Simulation summary

At the the study of a defect (r2SCAN+rVV10, against HSE06's band edges) level, Fe on As's site in GeAs4Se7 (P-3m1) shows a defect formation energy at mid-gap under the most favorable growth conditions of 0.03 eV.